DFT results

* quartz (SiO2) in P3221, #154, fluorine-nitrogen pair (F_O–N_O): HSE06 (remark: F_O–N_O(0) is lower with its parts further apart) binding energy Eb (positive if bound) for EF = Ev + Eg/2 1.58 eV
* Heusler-type Mn3Si: PBEsol ωp for minority-spin electrons 1.0 eV, minority-spin electronic density of states N_↓(EF) 0.093 per eV per atom
* Na2PbVCl6 in R3, #146: r²SCAN + spin-orbit coupling magnetocrystalline anisotropy coefficient -0.0044 MJ/m³, MAE -0.0069 meV per magnetic atom
* Sc2(CN2)3 in R-3c, #167, calculated at 600 K: r2SCAN lattice thermal conductivity along the c axis within a single 100 nm grain 4.3 W/(m·K)
* Sr5Ge2N6 in C2/c, #15: r²SCAN + spin-orbit coupling ratio of electrical conductivity to relaxation time along the highest-conductivity axis at 900 K without doping 8.7e-05 ×10¹⁸ per Ω m s, undoped σ/τ along the second-best conducting axis at 900 K 7.6e-05 ×10¹⁸ per Ω m s, electrical conductivity divided by relaxation time (undoped, third-best conducting axis, 900 K) 7.3e-05 ×10¹⁸ per Ω m s
* NiPd6Ga2 in Fmmm, #69: r²SCAN + spin-orbit coupling magnetocrystalline anisotropy coefficient 0.052 MJ/m³, MAE 0.041 meV per magnetic atom
* Hf2FeCo in P4/mmm, #123: r²SCAN + spin-orbit coupling magnetocrystalline anisotropy coefficient -0.31 MJ/m³, MAE -0.060 meV per magnetic atom
* NiAu4 in C2/m, #12: r2SCAN Ni–Au nearest-neighbor distance 2.62 Å
* Bi2O2Te(101) with a RbDyO2(0001) overlayer: r²SCAN+rVV10 with HSE06 band edges (remark: 4f levels left out) CBM of the film relative to the substrate 5.10 eV
* LaAu(CO3)2 in C2/c, #15: r2SCAN main component Vzz of the EFG tensor at Au -33.9 ×10²¹ V/m², EFG asymmetry (Au) 0.16
* SrCaZn in P4/nmm, #129: r2SCAN net magnetization 0.0 μB per atom
* C44H28LiN4 in P-1, #2: r²SCAN+rVV10 C–H nearest-neighbor distance 1.08 Å, smallest carbon–carbon separation d_min 1.36 Å, C–N nearest-neighbor distance 1.36 Å, Li–N nearest-neighbor distance 2.03 Å
* CaAuScTe3 in Cmcm: r²SCAN+rVV10 main component Vzz of the EFG tensor at Au 8.48 ×10²¹ V/m², EFG asymmetry (Au) 0.47
* GeAt4O12 in P-1, #2, antisite astatine on the germanium sublattice, in equilibrium with the competing phases the host would decompose into: r²SCAN with HSE06 band edges (remark: further charges may be stable) E_form (EF at midgap) 0.47 eV
* ZnRh2Se4 in Fd-3m, interstitial H: DD-RSH-CAM trap level Et − Ev (0/+) 0.89 eV, trap depth Ec − Et (0/+) 0.46 eV, trap level Et − Ev (−/0) 1.06 eV, trap depth Ec − Et (−/0) 0.29 eV
* SrGaTaO5 in C2/c, W on Ta's site, in the growth that favours it most: r²SCAN with HSE06 band edges E_form (EF at midgap) -0.32 eV
* YIr3B2 in P6/mmm, #191: r2SCAN main component Vzz of the EFG tensor at B -0.31 ×10²¹ V/m², abs(CQ) for B 0.309 MHz, highest zero-field quadrupole resonance frequency of the B nuclei 0.154 MHz
* Nb2PS10 in P21212, #18: r²SCAN+rVV10 and r²SCAN polaron effective mass mp* (holes) 3.0 mₑ
* Mg5Te4Se in P3m1, #156, hole carriers: HSE06 + spin-orbit coupling 300 K Seebeck coefficient when doped to 1e+18 carriers per cubic centimeter 379 μV/K, 300 K Seebeck coefficient when doped to 1e+19 carriers per cubic centimeter 184 μV/K, 300 K Seebeck coefficient when doped to 1e+20 carriers per cubic centimeter 73 μV/K, 300 K Seebeck coefficient when doped to 1e+21 carriers per cubic centimeter 42 μV/K
* Te2SO7 in Pmn21, #31, carbon-on-oxygen substitution, site multiplicity 4, Wyckoff letter b, coordinates 0.24, 0.91, 0.87: r²SCAN+rVV10 with HSE06 band edges (remark: further charges may be stable) trap level Et − Ev (2−/−) 3.02 eV, trap depth Ec − Et (2−/−) 1.93 eV
* Zr3NiIr2ZnIn2 in Amm2, #38, 193Ir Mössbauer parameters: r2SCAN Mössbauer quadrupole splitting of iridium 5.43 mm/s, main component Vzz of the EFG tensor at Ir 35.0 ×10²¹ V/m², EFG asymmetry (Ir) 0.22
* AlN in Fm-3m, interstitial Al: DD-RSH-CAM (remark: further charges may be stable) trap level Et − Ev (2−/−) 6.15 eV, trap depth Ec − Et (2−/−) 0.63 eV, trap level Et − Ev (3−/2−) 6.20 eV, trap depth Ec − Et (3−/2−) 0.57 eV
* BaAu4In2 in I4/mcm: r2SCAN main component Vzz of the EFG tensor at Au -14.1 ×10²¹ V/m², EFG asymmetry (Au) 0.88
* PdPtAgZn in P4mm, #99: r2SCAN main component Vzz of the EFG tensor at Pt 8.28 ×10²¹ V/m², EFG asymmetry (Pt) 0.00
* Cu2IrCl8 in P-1: r²SCAN+rVV10 net magnetization 0.3 μB per atom
* hexagonal GeSb4Te7, neutral antimony vacancy, Wyckoff position 2d (1/3, 2/3, 0.15), Sb-rich conditions: r²SCAN+rVV10 (remark: ends as Ge on Sb's site, 4.4 Å from a vacancy of Ge) formation energy E_f -0.1 eV
* ZrRhIrCu in Pmmm, #47, 193Ir Mössbauer parameters: r2SCAN Mössbauer quadrupole splitting of iridium -2.29 mm/s, main component Vzz of the EFG tensor at Ir -14.2 ×10²¹ V/m², EFG asymmetry (Ir) 0.53
* pyrochlore Y2Rh2O7: r2SCAN magnon stiffness constant D 204 meV Å², exchange stiffness constant 1.3 pJ/m
* NdSe2 in P21/c, #14: r²SCAN+rVV10 shifted to the HSE06 gap (remark: 4f levels left out) α_dir(589 nm) 43 per μm
* RbOH·H2O in Cmc21, Cl on O's site, site 4a at 0 0.16 0.49, in the growth that favours it most: r²SCAN with HSE06 band edges E_form (EF at midgap) 0.71 eV
* AuSn(0001) on top of AlSb(111)B: r²SCAN+rVV10 (remark: this method failed a lab check: work of separation) ideal work of separation (W_sep) 1.20 J/m^2
* Sc2TaFe in P4mm, #99: r²SCAN + spin-orbit coupling magnetocrystalline anisotropy coefficient 4.77 MJ/m³, MAE 2.3 meV per magnetic atom, magnetocrystalline anisotropy field μ₀H_A 53 T, dimensionless magnetic hardness (κ) 10.84, theoretical maximum energy product 10 kJ/m³